Computed values

| formula | space group | system | method | remark | interstitial Br–vacancy binding energy without zero-point correction (positive = attractive) [eV] | Br–vacancy binding energy (relative to interstitial Br, positive for attraction, with r2SCAN ZPE correction) [eV] |
|---|---|---|---|---|---|---|
| orthorhombic RhSi (rhodium silicide) | Pnma | Br bound to the Rh vacancy, Br coordinated by 6 Si and 1 Rh | PBEsol on rescaled r2SCAN geometries | not checked against measurements; the lowest interstitial has a host atom off its site, which may take a high barrier to reach; the small cell strains the interstitial, raising its energy | 3.73 | 3.73 |